formula  symmetry  method  shear modulus [GPa]  Young's modulus E [GPa]  transverse contraction ratio  crystal density [g/cc]  bulk modulus B [GPa]  universal elastic anisotropy index  measured
orthorhombic Nb8Ir  Fmmm  r2SCAN meta-GGA  59.7  163  0.36  9.91  199  0.52  -
AgSb(PO4)2  P-3  r2SCAN meta-GGA  27.2  66.6  0.22  4.60  34.3  4.0  -
hexagonal CaMg6Ag4  P-6m2  r2SCAN meta-GGA  16.3  44.1  0.36  4.33  51.6  0.57  -
hexagonal YMgRu  P-62m  r2SCAN meta-GGA  38.0  99.5  0.31  5.85  87.2  0.57  -
Ag2Mg3F8  C2/m  r2SCAN meta-GGA  16.8  46.3  0.38  4.19  62.7  1.6  -
tetragonal CrMn2Fe  P4/mmm  r2SCAN meta-GGA  95.8  222  0.16  7.26  107  0.60  -
tetragonal Hf3TaZn2  P4/mmm  r2SCAN meta-GGA  44.3  119  0.35  12.6  130  4.4  -
tetragonal Ta3Pt4  I4/mmm  r2SCAN meta-GGA  91.8  246  0.34  19.1  258  2.1  -
pyrochlore Hg2Sb2O7  -  r2SCAN meta-GGA  81.1  211  0.30  8.94  177  0.02  -
tetragonal FeCu3Zn4  P4/mmm  r2SCAN meta-GGA  47.4  127  0.34  8.44  134  3.3  -
orthorhombic AlTaO4  Cmmm  r2SCAN meta-GGA  134  338  0.26  7.29  231  1.4  AlTaO4 (alumotantite, Pbcn): density = 7.47 g/cm³
rhombohedral Rh3InPbS2  R-3m  r2SCAN meta-GGA  53.5  137  0.28  8.97  104  0.11  -
monoclinic AgFeP2O7  P2_1/c  r2SCAN+U  43.2  112  0.30  4.26  89.2  0.69  -
cubic AgAuCd2  Fm-3m  r2SCAN meta-GGA  17.8  50.4  0.42  11.7  98.9  26  -
monoclinic Ca2Mg3Au2Al  Cm  r2SCAN meta-GGA  22.4  58.5  0.31  5.21  50.2  2.1  -
hexagonal LaRh3Zn2  P6/mmm  r2SCAN meta-GGA  61.5  162  0.32  9.30  146  0.06  -
monoclinic BaSr5O6  C2/m  r2SCAN meta-GGA  54.2  135  0.25  5.20  89.5  0.04  -
tetragonal Sr2Pd4GaSi3  P-4m2  r2SCAN meta-GGA  35.6  95.6  0.34  6.67  102  0.88  -
rhombohedral SrIrZnSn  R3m  r2SCAN meta-GGA  29.7  77.9  0.31  7.98  65.4  0.94  -
Sr3TiGe2O9  P-3m1  r2SCAN meta-GGA  130  318  0.23  5.88  193  0.12  -
orthorhombic Ca2In3Sn  Pmm2  r2SCAN meta-GGA  14.0  37.8  0.35  5.59  40.7  4.0  -
Pt2Cu3Zn3  Pmmm  r2SCAN meta-GGA  58.2  157  0.35  12.3  172  0.78  -
tetragonal CuAlGeS4  I-4  r2SCAN meta-GGA  30.4  76.1  0.25  3.39  50.3  1.1  CuAlGeS4 (tetragonal): density = 3.4 g/cm³ (calculated from lattice parameters, X-ray)
Au4Sb  I4/m  r2SCAN meta-GGA  7.9  23.2  0.47  15.9  122  0.64  -
tetragonal YMg2Pt9  P4/mmm  r2SCAN meta-GGA  78.4  208  0.32  16.5  197  0.38  -
cubic MgZrRuSn  F-43m  r2SCAN meta-GGA  50.2  134  0.34  7.82  137  2.5  -
orthorhombic SrCaAgZn  Amm2  r2SCAN meta-GGA  13.0  34.3  0.32  4.29  30.7  0.53  -
langbeinite-type Cs2Ca2Be3F12  -  r2SCAN meta-GGA  19.0  47.0  0.23  3.31  29.5  0.03  -
rhombohedral CsZr2(AsO4)3  R-3c  r2SCAN meta-GGA  41.0  107  0.30  4.09  84.1  1.4  -
monoclinic BaSn(AsO4)2  C2/m  r2SCAN meta-GGA  35.9  89.3  0.25  4.86  49.1  1.1  -
monoclinic AsSeS  C2/m  r2SCAN+rVV10  15.2  38.9  0.28  4.54  27.8  2.7  -
tetragonal Y5InTe4  I4/m  r2SCAN+rVV10  35.3  89.1  0.26  6.07  62.7  1.8  -